Computed values

Formula, Space group, System, Method, Remark, Result
ordered Hf₀.₅Zr₀.₅O₂, Pc, "W replacing Hf, polar orthorhombic phase, Hf and Zr in alternate (001) planes, charge -1, spin 3/2, about C1 symmetry, nucleus: Zr with 7 O at 2.05 to 2.24 Å, 3.41 Å from the atom with the most spin", r2SCAN on HSE06 geometries, "not checked against measurements; the sign means little, as η is near 1", ⁹¹Zr quadrupole coupling constant CQ -16.4 MHz
SiO₂-covered Si(001) (model #4), -, Si atom (bonded to 1 F at 1.57 Å and 3 O at 1.62 to 1.64 Å; bonded to the added F; 3.8 Å into the amorphous SiO2 from the interface) at a Si dangling bond (backed by three O) with added F (charge 0; 4.0 Å into the amorphous SiO2 from the interface) in a stack, HSE06, one small model of the interface, Si IAO charge (ground state) 1.90 e
bare Al(111), -, "ordered monolayer of the alkyne C12H5F17 (R-C≡CH → RCC* + ½ H2, R = 1H,1H,2H,2H-perfluorodecyl), 2.42 molecules per nm², 1 per cell", rev-vdW-DF2, -, number of tail bonds in the gauche conformation 0 per cell; mean number of surface anchoring bonds 2 per molecule; mean bonding distance between carbon in the molecule and aluminum in the surface 2.15 Å
bare (0001)-oriented cobalt surface, -, "ordered monolayer of the carboxylic acid C8H8O2 (R-COOH → RCOO* + ½ H2, R = benzyl), coverage 4.76 molecules nm⁻², 2 per surface cell", rev-vdW-DF2, -, mean number of surface anchoring bonds 2 per molecule; mean bonding distance between oxygen in the molecule and cobalt in the surface 1.98 Å
alpha-cristobalite SiO₂ (101) surface carrying 4.9 × 10¹⁴ single silanols/cm², -, "band of the Si-O stretch of O bonded to Hf and Si (mixed with the Hf-O stretch of O bonded to Hf and Si; one mode per cell) at the reacting site before the step O-HfCl3* + tBuOH → O-HfCl2(OtBu)* + HCl (earlier: HfCl4 binds at O-H and loses Cl as HCl), cell area 1.6 nm²", r2SCAN+rVV10, such values missed their lab check in r2SCAN+rVV10, harm. freq. 1030 cm⁻¹; ω_harm (D in place of H) 1032 cm⁻¹
M-phase (P21/c) HfO₂ (1̄11) film with 6 layers of metal ions and vacuum on both sides, -, "2×1 cell, bare faces, 2 lanthanum in place of hafnium and 1 oxygen vacancy per 87 Å² cell, dopants in the first cation layer from the surface", one-shot HSE06 on r2SCAN+rVV10 orbitals and geometries, not checked against measurements; the k-mesh can miss a band edge, dopant-side surface ionization potential 6.75 eV; ionization potential on the side away from the dopants 7.60 eV; surface electron affinity on the side of the slab closer to the dopants 1.53 eV; far-side electron affinity 2.38 eV; calculated bandgap (counting any surface states) 5.22 eV
H₂O₂(ad) → 2 OH(ad) on Mo(110) (CO precoverage: 12.5 nm⁻²), -, surface cell area 1.12 nm², r2SCAN+rVV10//rev-vdW-DF2, the same calculation in rev-vdW-DF2 missed its lab check on clean surfaces' barriers; any barrier to entering the layer is left out; no saddle was found on the path, peak energy of the proposed reaction pathway with respect to the gaseous reactant -1.06 eV
F_O defect in a-In-Zn-O (In/Zn = 5/1), -, "site: O, original bonds: O–Zn 1.87 Å, O–Zn 1.91 Å, O–In 2.03 Å", HSE06 (relaxed in HSE06), a learned potential made the glass; not checked against measurements; one site in one model, "Fermi level, counted upwards from the conduction band minimum, at which the ion takes two electrons and parts into a neutral O vacancy and a distant ion (charge +1) 0.92 eV"
"hydroxylated β-Ga2O3(010), with 5.8 terminal OH and 5.8 bridging OH per nm²", -, "reaction O-H* + O-ZnEt* → (O)2Zn* + C2H6 (later ligand exchange; following O-H* + ZnEt2 → O-ZnEt* + C2H6; the grafted Zn is bonded to one O and two OH of the surface), 1.37 nm² cell", rev-vdW-DF2//r2SCAN+rVV10, not checked against measurements, "net reaction energy to the desorbed, separated products -0.03 eV; E_rxn, adsorbed final state, no desorption -0.30 eV; desorption energy of the gaseous product 0.27 eV"
gaseous CoH(CO)3, -, name: tricarbonylhydridocobalt, binary-encounter-Bethe (BEB) theory on Hartree-Fock orbitals with an ωB97M-V threshold, not checked against measurements; its ionization threshold is unsure, 8 eV total electron ionisation (EI) cross-section 0.0365 Å²; 10 eV total electron ionisation (EI) cross-section 0.191 Å²; 12 eV total electron ionisation (EI) cross-section 0.461 Å²; 15 eV total electron ionisation (EI) cross-section 1.07 Å²; 20 eV total electron ionisation (EI) cross-section 2.41 Å²
o-Hf₀.₅Zr₀.₅O₂(100) on a-SiO₂, -, "O atom (bonded to 1 Si at 1.64 Å, 1 Hf at 2.16 Å and 1 Zr at 2.20 Å; 3.1 Å from the defect's centre; 0.1 Å into the orthorhombic Hf0.5Zr0.5O2 from the interface) at an O vacancy with added 2 H (charge +2; at the interface) in a stack", HSE06 ΔSCF, atoms' shifts narrowly missed their lab check; one small model of the interface; the alloy is an ordered stand-in, O 1s binding energy shift with respect to the same atom without the defect 0.73 eV
amorphous In-Ga-O with In:Ga = 3:1, -, "In atom (bonded to 5 O and 2 H; to 6 O without the defect; 2.31 Å from the defect) at an O vacancy holding two H (charge 0; as two H on metals; the missing O was bonded to 2 In and 2 Ga; nearest metals Ga at 1.8 Å, In at 2.3 Å, Ga at 2.5 Å, In at 2.6 Å and Ga at 3.5 Å)", r2SCAN, "such values missed their lab check, which had only other elements; a learned potential made the glass", indium-115 quadrupolar coupling C_Q -224 MHz; electric-field-gradient (EFG) asymmetry η 0.82
gas-phase dissociative electron attachment e⁻ + PMe2(tBu) → PMe2 + tBu⁻, -, -, CCSD(T)//ωB97X-D3(BJ), not checked against measurements, minimum energy thermochemically required for the reaction at 0 K 2.89 eV
interstitial Nb in amorphous Si₃N₄, -, "for q = 0, averaged over cells with only the lowest-energy site of each counted", HSE06 on r2SCAN geometries, not checked against measurements; a learned potential made the glass; the guest binds to a flaw of the glass in some cells, formation energy with μ_Nb set to the energy of an isolated Nb atom -4.99 eV
reaction SiH₄* + Cl* → SiH₃* + HCl* on Si-terminated NbSi₂(101̄2) precovered with 9.1 Cl per nm², -, surface cell area 1.53 nm², harmonic transition-state theory on rev-vdW-DF2, "this method missed its lab check on clean surfaces' barriers; the surface itself rearranges; an adsorbed state may be short-lived; the layer rearranges into a higher form than its reference, and a lower one may exist; the layer has a lower arrangement that the search missed; the barrier may be too high, as the path starts above the reactants' lowest state; the search may have missed a lower arrangement of the layer; may include a further rebuilding of the surface", "log10 k_fwd (s⁻¹ per site, unit coverages) at 200 °C -18.0; log10 k_fwd (s⁻¹ per site, unit coverages) at 300 °C -13.0; log10 k_fwd (s⁻¹ per site, unit coverages) at 400 °C -9.4"
"hydroxylated α-Al2O3(0001), with 5.1 terminal OH and 5.1 bridging OH per nm²", -, "etch step *Al + *OH + HBr(g) → *Al-Br + H2O(g) (HBr turning OH into H2O), 1.37 nm² cell", r2SCAN+rVV10, other bonds change too, zero-point contribution to ΔE_rxn from separated reactants to separated products 0.06 eV
gas-phase proton-transfer reaction SiHCl(OCH₃)₂ + CH₃OH → SiH(OCH₃)₃ + HCl, -, -, transition-state theory with Eckart tunneling on PBE0-D3(BJ)//ωB97X-D3(BJ), the same calculation in ωB97M-V missed its lab check on rates, "log10 rate constant (cm3 molecule-1 s-1, 100 °C, high-P limit) -22.4; log10 rate constant (cm3 molecule-1 s-1, 200 °C, high-P limit) -20.8; log10 rate constant (cm3 molecule-1 s-1, 300 °C, high-P limit) -19.8; log10 rate constant (cm3 molecule-1 s-1, 400 °C, high-P limit) -19.1"
the reaction SiF2N(CH3)2* → SiFN(CH3)2* + F* on Si-terminated Mo5Si3(110), -, -, rev-vdW-DF2, -, "dTS(Si-F), breaking bond 1.78 Å; imaginary frequency of the transition state (magnitude, rigid slab) 82 cm⁻¹; Q_ads^TS (Bader, net) -0.42 e; zero-point energy correction to the forward activation energy -0.06 eV"
amorphous SiO₂ containing one OH for every six silicon atoms (simulated as Si₃₆O₇₅H₆), -, "reaction Si-OH + H2S → Si-SH + H2O of one molecule with one Si-OH bond, at a 1.61 Å scissile bond chosen as representative, where the attacked silicon has 4 O ligands and the leaving oxygen binds 1 H and 1 Si at 120° to the bond", r2SCAN+rVV10, this method missed its lab check on reaction energies; the glass is a bond-switching model, "reaction free energy ΔG (T = 25 °C, p = 1 bar for each gas, byproduct desorbed into the gas) 0.76 eV; reaction free energy ΔG (T = 400 °C, p = 1 bar for each gas, byproduct desorbed into the gas) 0.78 eV; reaction free energy ΔG (T = 900 °C, p = 1 bar for each gas, byproduct desorbed into the gas) 0.80 eV"
amorphous La2Si2O7, -, "one Ar atom, at one cell's lowest site, centred 2.63 Å from the nearest atom of the undisturbed glass, closest contact Ar to O 2.80 Å", rev-vdW-DF2 on r2SCAN+rVV10 geometries, not checked against measurements; a learned potential made the glass, E(host + dissolved gas) − E(host) − E(free gas) 0.25 eV
"Si₃N₄(101̄0) (β phase, NH₂: 4.5 nm⁻², NH: 4.5 nm⁻²)", -, "surface Si atom (bonded to 3 N, and to S of the adsorbate; 1.7 Å below the adsorbate-free surface's top heavy atom) beside the adsorbed product of the step NH2* + H2S → SH* + NH3, areal coverage of 0.76 per square nanometer", PBEsol ΔSCF on r2SCAN+rVV10 geometries, "its lab check passed, but had no case like this; the product may have lower forms", "EB(Si 2p3/2) (adsorbate-free surface E_vac = 0, calibrated to one experimental line) 105.67 eV; Si 2p3/2 CLS relative to the substrate component 0.22 eV"
cleavage of the Si–Si bond in the Si cluster model SiF₃-SiH₂OH by aqueous OH⁻, -, "with 3 extra explicit water molecules and 1 M etchant, via an associative route", ωB97M-V/SMD//B3LYP-D4, this method missed its lab check, activation free energy at 25 °C (largest rise from the reactants or any earlier minimum) 94.7 kJ mol⁻¹; log10 of the Eyring rate constant per bond (s⁻¹) at 25 °C and 1 M etchant -3.8
an N vacancy with added S near the interface of Al2O3 on GaN(0001), -, "1.5 Å into the GaN from interface 1, the Ga face, (0001), of GaN against Al2O3", HSE06, one site in one model; the defect moves or rebonds away from this site; includes a wider rearrangement of the stack; a lower state of another sort isn't counted; not checked against measurements, "S BE w.r.t. isolated atom (Fermi level at GaN VB maximum, positive = bound) 1.19 eV"
surface-fluorinated (1̄11)-oriented monoclinic HfO₂ (fluorine areal density 18.3 nm⁻²), -, "surface O atom (bonded to 2 Hf; 3.6 Å below the adsorbate-free surface's top heavy atom) beside intact adsorbed SiH(NMe2)3, areal coverage of 0.76 per square nanometer", PBEsol ΔSCF on r2SCAN+rVV10 geometries, "its lab check passed, but had no case like this; the surface is metastable, as it has a lower form; a bond of the surface opens", "EB(O 1s) (adsorbate-free surface E_vac = 0, calibrated to one experimental line) 536.83 eV; O 1s CLS relative to the substrate component -1.00 eV"
"aqueous cleavage of the Si-H bond of Si(OH)-H on an edge of a ten-atom cage cut from silicon and capped with H, as on a (100) face (a cluster model of silicon) by F⁻ with NH4⁺", -, "3 more waters included explicitly, 1 mol dm⁻³ etchant with its components already associated, proceeds associatively", ωB97M-V/C-PCM//B3LYP-D4, this method missed its lab check, activation free energy at 25 °C (largest rise from the reactants or any earlier minimum) 73.8 kJ mol⁻¹; base-10 logarithm of the per-bond Eyring rate in s⁻¹ at 25 °C and a pre-associated etchant concentration of 1 mol L⁻¹ -0.1
Al₂O₃/Al₀.₂₅Ga₀.₇₅N(0001), -, "N vacancy (charge 0; spin moment 1 μB; 4.0 Å into the Al0.25Ga0.75N from the interface at the Ga face (0001) of Al0.25Ga0.75N; nearest its centre are Ga at 1.9 Å, Al at 1.9 Å and Ga at 2.0 Å) in a stack", PBEsol on HSE06 geometries, atoms' shifts narrowly missed their lab check; one small model of the interface; the glass has partly ordered, "defect-induced ΔEB(N 1s) (initial state, one atom 3.3 Å from the defect center, lower of 2 distinct values there) -0.14 eV; initial-state N 1s core-level shift (CLS) in binding energy due to the defect for a single atom at 3.3 Å from its centre (higher in value of 2 inequivalent sites there) -0.05 eV"
a regular Zn-O bond near the interface of amorphous Al2O3 on ZnO(11-20), -, "0.1 Å into the ZnO from interface 1, total charge 0, reaction: Zn-O + H2 → Zn-H + H-O", HSE06 + transition-state theory with a kT/h prefactor, one path at one site in one model; the reactants have a lower arrangement; not checked against measurements, "log10 kf (kf in s⁻¹, ZPE-corrected) at 125 °C 10.6; log10 kf (kf in s⁻¹, ZPE-corrected) at 400 °C 11.7"
Langmuir–Hinshelwood step Ni(tmeda)Cl₂* + AlI₃* → Ni(tmeda)Cl* + AlClI₃* on Al-terminated NiAl(100), -, tmeda: tetramethylethylenediamine, harmonic transition-state theory on rev-vdW-DF2, "this method missed its lab check on barriers; an adsorbate has partly split; the barrier may be far too high, as the path may not begin at the reactant's lowest pose; only an estimate, as no saddle converged; further bonds break past the saddle", base-10 logarithm of the per-site reverse rate constant in s⁻¹ at 300 °C and unit coverages 5.8
initially bare anatase TiO₂(001) surface at an adsorbed HF coverage of 10.9 nm⁻², -, "removal of one surface atom as H2O(g), 1.28 nm² surface cell", HSE06//r2SCAN+rVV10, "not checked against measurements; a rebuilt layer, which a real surface needn't reach; an upper bound; the starting surface has a lower form", "E_removal (easiest site found, any ligands from the surface) 0.50 eV"
"GaN(0001), with NH2 on three in four of the top Ga atoms and NH3 on the rest", -, "surface N atom (bonded to 3 H and Ga; donating 2 H bonds to N, donating an H bond to O; 0.1 Å below the adsorbate-free surface's top heavy atom) beside reacted hexafluoroacetylacetone (enol) (split into C5HF6O2 (with no bond to the surface) and H (on N)), coverage 0.95 per nm²", HSE06 ΔSCF on r2SCAN+rVV10 geometries, "its lab check passed, but had no case like this; the slab has an unscreened polarization field; the slab's own field lowers the top's lines by roughly 0.2 eV against the substrate's; other products may be lower", "EB(N 1s) (adsorbate-free surface E_vac = 0, calibrated to one experimental line) 403.28 eV; N 1s CLS relative to the substrate component 2.24 eV"
gaseous CrBr2, -, name: chromium dibromide, G0W0@ωB97X-D3(BJ)//ωB97X-D3(BJ), not checked against measurements, "vertical ionization energy from occupied level 13 (counted from the HOMO, degenerate levels as one) 13.3 eV; vertical ionization energy from occupied level 14 (counted from the HOMO, degenerate levels as one) 23.6 eV"
"scission of the boron–oxygen bond of B(OH)F-OSi(OH)₃, a cluster model of borosilicate glass, by HF plus HCl in water", -, "3 more waters included explicitly, 1 mol dm⁻³ etchant with its components already associated, proceeds associatively", PBE0-D3(BJ)/SMD//B3LYP-D4, "this method missed its lab check; rough, as its top isn't a saddle", "overall free-energy barrier ΔG‡ (25 °C, largest climb from the reactants or any earlier minimum, even an off-pathway one) 34.8 kJ mol⁻¹; base-10 logarithm of the per-bond Eyring rate in s⁻¹ at 25 °C and a pre-associated etchant concentration of 1 mol L⁻¹ 6.7"